At the transition-state theory on ωB97M-V//r2SCAN+rVV10 level, bis(ethylcyclopentadienyl)ruthenium adsorbed on a full inhibitor layer of butyltrihydroxysilane (bound by Si(nBu)(OH)3 → SiC4H11O3* + H*; 2.8 per nm²) on SiOCH, modeled as methylated amorphous SiO2 with 2.8 Si-CH3 and 1.4 OH per nm² (simulation cell cross-section 1.45 nm²) (remark: not checked against measurements; one patch of a glass that a learned potential made; the slab may have a lower form; with estimated vibrations) shows a Arrhenius activation energy of molecular desorption (250 °C) of 0.79 eV, a log10 of the rate constant of molecular desorption in s⁻¹ (150 °C) of 8.8, a log10 of the rate constant of molecular desorption in s⁻¹ (250 °C) of 10.6 and a log10 of the rate constant of molecular desorption in s⁻¹ (350 °C) of 11.8.